Simulation summary

We ran r2SCAN on quartz-type GeO2 (remark: doubtful) and found that its directional harmonic mean hole mass ⟨1/m_h*⟩⁻¹ is 5.045 mₑ.
We ran HSE06 on Au5Al (space group P4/mmm) (+0.8% biaxial strain in the (001) plane) (remark: doubtful: it relaxed to a cell whose proportions differ from the given one's by over 8%) and found that its computed E_gap is 0.0 eV.
When HfBr2I2 (space group Cmmm) is calculated with HSEsol, the computed minimum direct band gap is 1.901 eV.
When Ge2S3 (space group R-3) is calculated with rev-vdW-DF2, the cell volume per atom is 21 Å^3/atom.
When Co2Sn3 (space group P-3m1) is calculated with OFR2, the formation energy from the elements is 0.0 eV/atom.
We ran HSE06 on Fe2NiSe4 (space group C2/m) (remark: doubtful) and found that its computed E_gap is 0.0 eV.
We ran rVV10 on C12H10N2Te2 (space group P1) (at 3 GPa) and found that its computed E_gap is 1.3 eV.
When CdPbSe2 (space group P3m1) is calculated with vdW-DF3-opt1, the m_e* is 0.20 mₑ.
We ran SevenNet-l3i5 (machine-learned potential) on RuNb (space group P4/nmm) and found that its G_Hill is 41.27 GPa, its aggregate Young's modulus Y (VRH) is 116.2 GPa, its C11 is 246.3 GPa, its C12 is 207.9 GPa, its C13 is 171.1 GPa and its C33 is 288.4 GPa.
We ran PET-OMAD-S+D3(BJ) (machine-learned potential) on Al2GaIn2BAs6 (space group P1) (Cm-ordered, unlike-pair fraction 50%) and found that its cell volume per atom is 22 Å^3/atom.
When In2CoIr (space group P4/mmm) is calculated with MACE-MPA-0 (machine-learned potential), the bulk modulus B_0 is 146 GPa.
When Ac4SiGeI4 (space group P2/m) ((001)-plane biaxial strain: +2.4%, cell clamped out of plane) is calculated with rev-vdW-DF2 (remark: doubtful), the m_e* is 0.38 mₑ.